Simulation summary

formula & system & method & remark & quadrupole coupling C_Q of ¹⁷O [MHz] \\
\hline
a-In-Ga-O (cation ratio In:Ga = 1:5) & O atom (bonded to 2 In and 1 Ga; to 2 In and 2 Ga without the defect; 1.83 Å from the defect) at an O vacancy (charge +2; the missing O was bonded to 1 In and 2 Ga; nearest metals Ga at 1.9 Å, In at 2.2 Å, Ga at 2.3 Å, Ga at 3.2 Å and Ga at 3.3 Å) & HSE06 on r²SCAN geometries & such values missed their lab check; a learned potential made the glass & 4.96 \\